LDA on rescaled PBEsol geometries gives Mo (501) (Im3̄m) (off-cut from (100), not reconstructed) (remark: not checked against measurements) a work function of 4.16 eV. Experiment gives Mo (Im-3m) a work function of 4.37 eV. HSE predicts that a substitutional Ge impurity at the N site (Ge_N) in AlN (charge +2, spin 3/2, about C3v symmetry, nucleus: N with 4 Al at 1.84 to 1.90 Å, 3.37 Å from the atom with the most spin, mean of 3 alike) has a net p spin on the atom (in its PAW sphere) of 0.032 electrons. r2SCAN+rVV10 gives an O atom (in OH; bonded to H, and to Si of the surface; donating an H bond to O) of reacted H2O2 (split into CH4O (with CH3 from the slab, with no bond to the surface) and OH (on Si)) on α-cristobalite SiO₂(101) with OSiMe3 and OH coverages of 2.4 and 2.4 nm⁻² (coverage = 0.61/nm2) (remark: one of several forms of this termination; other products may be lower) a bond length O-H of 0.98 Å, a bond length O-Si (to the surface) of 1.62 Å, a hydrogen-bond length from H to its acceptor (donated to O) of 1.75 Å and a height above the adsorbate-free surface's top heavy atom of -0.6 Å. LAK on r2SCAN geometries predicts that an O atom (bonded to 1 In and 1 Ga; 3.28 Å from the defect) at an O vacancy (charge 0; the missing O was bonded to 1 In, 1 Ga and 2 Zn; nearest metals Ga at 1.7 Å, Zn at 1.7 Å, In at 2.6 Å, Zn at 2.8 Å and Ga at 3.7 Å) in a-InGaZnO₄ model prepared by cooling at 3 K/ps (remark: such values missed their lab check; a learned potential made the glass) has a quadrupole coupling C_Q of ¹⁷O of 4.72 MHz. RPBE//rev-vdW-DF2 predicts that the surface reaction CH₃CHC(C)O_ads → CH₂CHC(C)O_ads + H_ads on single-crystal Ru(101̄5) (remark: not checked against measurements) has a reaction energy (each species adsorbed separately) of -0.09 eV. r2SCAN+rVV10 predicts that the ligand transfer Cl* + Sn(acac)2 → acac* + SnCl(acac), which hands acac to a top Hf atom (originally bonded to 4 O and 3 Cl) on chlorinated monoclinic HfO2(-111), with 9.2 Cl per nm² (1.31 nm² cell) (remark: a far lower form of the product probably exists; includes the strain of a crowded layer) has a length of the new O-Hf bond in the product of 2.11 Å. transition-state theory on r2SCAN+rVV10 predicts that tris(dimethylamino)(methyl)silane adsorbed on clean (111) facet of Cu (0.88 nm² slab cell, gas phase at 10 Pa) has a log10 of the equilibrium fractional coverage by the intact molecule, ignoring reactions (250 °C) of -7.3. HISS predicts that an Au interstitial (Auᵢ) in Si (M_tot = 1 μ_B at q = 0, M_tot = 0 μ_B at q = -1, metastable state at q = -1) (remark: one charge is never the lowest (negative U); such values missed their lab check) has an emission width at 0 K (hole capture at charge -1) of 0.04 eV.